compound & symmetry & case & functional & remark & net magnetization [μB per atom] \\
\hline
Mn3Si & Fm-3m & - & r²SCAN & - & 0.7 \\
(110) Br4Cl2ReTl2 surface & C2/m, No. 12 & d_slab = 11.5 Å & SCAN+rVV10 & not the ground state & 0.3 \\